Relaxed structures from a DFT study of an ordered monolayer of the phosphonic acid C18H39O3P (R-PO(OH)2 → RPO3H* + H*, R = octadecyl, H* on a surface anion) on bare α-Al2O3(0001)

They can include metastable forms, forms that only their symmetry keeps from distorting, and reference structures, such as a clean host or a free molecule. Many lattices were held, and may come from another functional. Learned potentials proposed many of the starting structures, and made any amorphous part.

A slab (24 Al, 36 C, 78 H, 42 O and 2 P atoms), relaxed in rev-vdW-DF2 with the first 15 atoms held:
182
Lattice="1.7966 12.4468 0 -4.4914 1.5559 0 0 0 54" pbc="T T F"
Al -4.49 1.556 1
Al -0.897 4.668 1
Al -1.796 9.335 1
O -1.574 0.59 1.137
O -3.192 2.625 1.137
O -0.621 3.009 1.137
O -2.472 5.258 1.137
O 0.401 5.737 1.137
O -1.519 7.677 1.137
O 1.121 8.369 1.137
O -0.498 10.404 1.137
O -2.417 12.344 1.137
Al -3.592 4.149 2.002
Al 0.001 7.261 2.002
Al -0.897 11.929 2.002
Al -1.799 2.075 2.294
Al -2.692 6.746 2.302
Al 0.9 9.85 2.309
O -0.227 1.626 3.29
O -2.196 3.666 3.293
O -3.884 5.6 3.291
O -1.109 6.289 3.297
O -3.083 8.337 3.311
O -0.27 8.713 3.303
O -2.011 10.954 3.314
O 0.492 11.448 3.294
O -1.184 13.38 3.3
Al -0.905 4.67 4.175
Al -1.772 9.337 4.222
Al 1.782 12.444 4.154
Al -3.607 4.16 4.62
Al 0.028 7.259 4.638
Al -0.914 11.921 4.664
O -1.391 0.495 5.513
O -3.412 2.53 5.47
O -0.622 3.222 5.519
O -2.301 5.154 5.468
O 0.237 5.59 5.508
O -1.489 7.912 5.483
O -3.17 9.806 5.542
O -0.673 10.3 5.54
O -2.461 12.553 5.498
Al -1.855 2.108 6.417
Al -2.625 6.784 6.366
Al 0.89 9.802 6.494
Al -4.48 1.552 6.711
Al -0.94 4.639 6.776
Al -1.798 9.381 6.901
O -2.957 1.141 7.581
O -2.058 3.532 7.63
O -1.32 6.202 7.556
O -0.357 1.586 7.707
O -2.979 8.176 7.692
O -0.268 8.886 7.73
O -2.155 10.954 7.737
O 0.577 11.377 7.715
O 0.557 4.111 7.865
Al -0.063 7.223 8.202
H -1 1.418 8.441
H -3.606 6.371 8.466
H 1.061 11.006 8.512
Al -1.043 12.125 8.541
Al -3.362 4.018 8.654
O -2.339 12.676 9.815
O -2.494 5.164 9.942
O 0.187 12.643 9.93
O -3.801 2.848 10.023
O -0.281 6.624 9.963
P 1.659 12.472 10.391
P -1.572 6.114 10.689
H -3.18 7.676 10.664
O -2.38 7.388 11.19
H -0.4 4.43 11.791
H -1.744 12.004 12.129
C -0.991 5.286 12.172
C 1.78 12.389 12.199
H 0.264 9.942 12.291
H -3.694 2.201 12.432
H -2.96 4.42 12.482
H -0.942 0.373 12.622
H -0.286 5.944 12.707
C -2.4 12.571 12.812
C -2.111 4.779 13.092
H -2.762 9.734 13.171
C 0.871 10.174 13.188
H -1.298 2.803 13.32
H -2.491 5.614 13.709
H -1.816 12.738 13.736
C -3.203 10.44 13.902
H 0.22 10.769 13.859
C -1.619 3.633 13.98
H -0.654 7.904 14.008
H -3.612 2.911 14.431
H -0.711 3.946 14.531
H -2.387 10.682 14.614
C 0.171 8.195 14.687
H -3.438 7.771 14.753
H -1.849 1.112 14.905
C -2.665 3.109 14.966
H -0.27 8.922 15.399
C 0.677 6.978 15.465
C -2.208 1.83 15.67
H -2.904 3.89 15.713
H -1.246 6.031 15.807
H -2.385 13.405 15.866
H -2.933 8.836 16.066
H -1.33 2.046 16.308
H -0.652 11.615 16.325
H 0.562 4.386 16.441
C -0.359 6.343 16.392
C -3.295 1.151 16.503
H -0.725 7.105 17.109
C -1.026 12.284 17.127
C 0.193 5.142 17.163
H -3.643 1.838 17.3
H -2.961 11.316 17.264
H -1.725 4.208 17.521
H -3.409 7.013 17.745
H -1.22 9.582 17.822
H -0.155 12.483 17.782
C -2.106 11.557 17.927
H 0.114 2.536 18.053
C -0.822 4.486 18.097
C -1.598 10.28 18.597
H -2.509 12.239 18.703
C -0.28 3.246 18.809
H -1.165 5.224 18.849
H 0.971 7.745 18.818
H -2.198 2.272 19.033
H -0.723 10.525 19.231
H -3.903 5.082 19.437
H -1.748 7.606 19.398
C -2.652 9.573 19.449
H -0.396 0.582 19.583
C -1.327 2.534 19.665
C -2.119 8.326 20.155
H -3.041 10.282 20.208
C -0.804 1.272 20.349
H -1.715 3.235 20.431
H 0.454 5.806 20.44
H -0.931 12.737 20.51
H -1.235 8.601 20.763
H 0.05 1.532 21.005
H -2.253 5.671 20.998
C -3.153 7.639 21.046
H 0.823 11.022 21.078
C -0.075 12.99 21.166
C -2.611 6.398 21.755
H 0.969 6.806 21.8
C 0.437 11.721 21.847
H -2.276 1.232 21.934
H -1.496 10.767 22.048
H -0.039 3.892 22.062
H -1.719 6.673 22.349
H 1.306 11.972 22.486
H -2.707 3.763 22.591
H 0.247 9.034 22.608
C -3.637 5.716 22.66
C -0.626 11.015 22.688
C -3.1 4.464 23.354
H 0.5 4.88 23.424
C -0.121 9.746 23.375
H -1.01 11.717 23.455
H -0.528 1.933 23.567
H -2.06 8.818 23.6
H -2.233 4.735 23.987
H 0.757 9.991 24.003
H -3.22 1.795 24.097
C -4.149 3.744 24.202
H -0.306 7.062 24.184
C -1.186 9.06 24.232
C -3.626 2.473 24.873
C -0.68 7.793 24.922
H -0.043 2.88 24.976
H -1.552 9.775 24.993
H 0.74 12.346 25.049
H -2.77 2.729 25.524
H -1.476 7.301 25.504
H 0.152 8.019 25.61
C -0.203 0.185 25.685
H -2.5 13.27 26.147
H -0.594 0.825 26.494
